Formula & Symmetry & Case & Functional & Remark & Result \\
\hline
KLaTi$_{2}$O$_{6}$ & Fm$\bar{3}$m, No. 225 & at the lattice parameters of KLaHf$_{2}$O$_{6}$ & LDA+U & doubtful & average electron effective mass 0.72 mₑ \\
CdMnTe$_{2}$ & P3m1, No. 156 & at the lattice parameters of CdZnTe$_{2}$ & PBE & - & average nearest-neighbor distance 2.735 Å; average of the 4 shortest interatomic distances from the Mn site 2.720 Å \\